Calculated properties

DFT-LDA run on Co₂CuAl₄ (No. 166) finished: density of states within about 0.2 eV of the Fermi energy = 0.328 states/eV per atom